{"formula": "monoclinic ZrO2", "sg": "P21/c", "case": "La-F pair (La_Zr–F_O), charge +1, spin 1/2, on the O site with 3 Zr at a mean 2.09 Å, about C1 symmetry, nucleus: Zr with 7 O at 2.03 to 2.32 Å, 3.95 Å from the atom with the most spin", "xc": "HSE06 hybrid DFT", "remark": "a lower, rearranged state exists; the isotropic part is numerically unsure by about 3 MHz; the isotropic part lacks core polarization", "zirconium-91 principal hyperfine coupling (smallest in magnitude) [MHz]": -2.54, "intermediate-magnitude principal value of the ⁹¹Zr hyperfine tensor [MHz]": -2.62, "zirconium-91 principal hyperfine coupling (largest in magnitude) [MHz]": -14.1}